Formula; Symmetry; Functional; Holes' deformation potential [eV]
ZrGeTe₄; Cmc2₁, no. 36; strained cells' levels (r2SCAN, without spin-orbit coupling); 1.9